Calculated properties

Crystal  Symmetry  Theory  Workfunction [eV]
Pd2 Y3 Zn9(012)  Immm, orthorhombic  DFT-r2SCAN  3.80